Simulation summary

| Formula | Space group | System | experimental value | Functional | Remark | Result |
|---|---|---|---|---|---|---|
| Ba5Bi2O2 | P4/mmm | - | - | r2SCAN+rVV10 | - | V/N 33.9 Å^3/atom |
| LiLa2MoO6 | P21/c | (11-3) surface | - | r2SCAN meta-GGA | perhaps lowered by a distortion | surface formation energy 0.90 J/m^2 |
| In2V2O7 | C2/m | - | - | r2SCAN+U | - | V/N 13.3 Å^3/atom |
| In2Cr3O8 | C2 | - | - | HSE06 hybrid DFT | - | computed bandgap 1.77 eV |
| Cu4Te3S | Pmn2_1 | - | - | r2SCAN+rVV10 | - | formation enthalpy -0.09 eV/atom |
| Ti2VO5 | Cmcm | - | - | r2SCAN+U | - | formation enthalpy -3.02 eV/atom |
| (011)-oriented ZrTi2Ni surface | Cmcm | no spin | - | r2SCAN meta-GGA | - | surface formation energy 2.14 J/m^2 |
| Na2MnTiS4 | P2/m | - | - | r2SCAN meta-GGA | the magnetic order is undecided | largest site-resolved magnetic moment 4.18 Bohr magnetons; magnetisation μ0M 0.39 T; abs((N_↑ − N_↓)/(N_↑ + N_↓)) at EF 100 %; min(E_non-FM) − EFM 4 meV per magnetic atom |
| (101)-oriented Ti2Ge surface | I4/mcm | - | - | r2SCAN meta-GGA | - | vacuum work function 3.65 eV |
| Cu2ZnSiTe4 | I-4 | - | - | r2SCAN meta-GGA | - | bulk modulus 54 GPa |
| wadeite-type K2HfSi3O9 | - | - | - | DD-RSH-CAM with spin-orbit coupling | - | computed DD-RSH-CAM minimum direct gap minus fundamental gap 0.19 eV |
| Cu2AlBS4 | I-4 | - | - | r2SCAN meta-GGA | - | total magnetic moment per atom 0.00 μB/atom |
| Sb2SiTe4 | R-3m | - | - | r2SCAN+rVV10 | - | formation enthalpy -0.02 eV/atom |
| MgAl2S4 | Pnma | - | - | r2SCAN meta-GGA | - | formation enthalpy -1.40 eV/atom |
| post-perovskite Fe2O3 | Cmcm | - | Fe2O3 (hematite, R-3c): formation enthalpy = -824.4 kJ/mol, or -1.709 eV/atom (298 K) | r2SCAN+U | - | formation enthalpy -1.53 eV/atom |
| Ag2GaAlSe4 | I-4 | - | - | HSE06 hybrid DFT | - | formation enthalpy -0.67 eV/atom |
| In2Sn3S7 | P21/m | (100) surface | - | r2SCAN meta-GGA | - | surface formation energy 0.23 J/m^2 |
| CuTiF6 | P-1 | - | - | r2SCAN+U+rVV10 | - | bulk modulus 34 GPa |
| Al2CS | I-42d | - | - | r2SCAN meta-GGA | - | hot-electron polar optical phonon emission time 12.0 fs; hot-electron cooling rate via polar phonon emission 6.403 eV/ps; hot-electron mass 0.347 m0; dielectric factor 1/ε∞ − 1/ε_0 in the Fröhlich cooling rate 0.0651 |
| (010)-oriented In2AlSb3 surface | Imm2 | - | - | r2SCAN+rVV10 | - | surface formation energy 0.57 J/m^2 |
| KGe3As3 | Pnma | - | - | r2SCAN+rVV10 | - | shear modulus μ 17 GPa; elastic modulus 39 GPa |
| LaRhPdGe2 | P4/nmm | - | - | r2SCAN meta-GGA | - | density 8.63 g/cm3; energy above the lowest-energy combination of other phases 2 meV/atom; E_coh 5.17 eV/atom; N(EF) 0.40 per eV per atom |
| MgNi2F6 | P4_2/mnm | - | - | a study of an altermagnet's splitting in HSE06 (with r2SCAN+U's k-mesh correction) | from a coarse k-mesh | HSE06-calculated average altermagnetic (AM) splitting of opposite-spin bands 0.041 eV |
| ZrNi3P2 | C2/m | - | - | r2SCAN meta-GGA | - | total magnetic moment per atom 0.00 μB/atom |
| CaVO2 | I4_1/amd | - | - | r2SCAN+U | - | bulk modulus 146 GPa |
| MnCrF5 | C2/c | - | MnCrF5 (orthorhombic): density = 3.73 g/cm³ (X-ray density) | r2SCAN+U | - | density 3.71 g/cm3; energy above the lowest-energy combination of other phases 15 meV/atom |
| Mg4ZnO5 | C2/m | - | - | HSE06 hybrid DFT | - | total magnetic moment per atom 0.00 μB/atom |
| (110)-oriented Ni4GeB surface | P2_1/m | no spin | - | r2SCAN meta-GGA | - | vacuum work function 4.86 eV |
| B-Ta2O5 | C2/c | - | Ta2O5 (phase not stated): band gap = 3.9 eV | r2SCAN meta-GGA | - | computed bandgap 3.67 eV |
| double perovskite Mn2CrSbO6 | - | - | - | r2SCAN+U | - | formation enthalpy -2.00 eV/atom |
| AgTe2 | C2/m | - | - | r2SCAN+rVV10 | - | density 7.38 g/cm3; energy above the lowest-energy combination of other phases 46 meV/atom; E_coh 2.72 eV/atom; N(EF) 0.44 per eV per atom |
| CdSn2As2 | R-3m | - | - | r2SCAN+rVV10 | - | formation enthalpy -0.11 eV/atom |